First-principles data

Within HSE06 hybrid DFT, C on O's site next to interstitial Cu in α-quartz SiO2 (P3221) (charge 0, spin 1/2, about C1 symmetry, nucleus: O with 2 Si at 1.61 to 1.63 Å, 3.71 Å from the atom with the most spin) is found to have a ¹⁷O principal hyperfine coupling constant (smallest in magnitude) of -3.74 MHz, a principal component of A(¹⁷O) with the second-largest magnitude of -3.77 MHz, a principal component of A(¹⁷O) with the largest absolute value of -6.27 MHz and a core contribution to the ¹⁷O Fermi contact term of 0.46 MHz.
Within HSE06 hybrid DFT, Ru on Hf's site in monoclinic HfO2 (P21/c) (charge +2, spin 1, about C1 symmetry, nucleus: O with 1 Ru at 2.11 Å, 3 Hf at 2.21 to 2.29 Å and 2 O at 2.38 to 2.39 Å, 2.11 Å from the atom with the most spin) is found to have a ¹⁷O principal hyperfine coupling constant (smallest in magnitude) of -1.51 MHz, a principal component of A(¹⁷O) with the second-largest magnitude of -3.92 MHz, a principal component of A(¹⁷O) with the largest absolute value of 14.1 MHz and a core contribution to the ¹⁷O Fermi contact term of -3.58 MHz.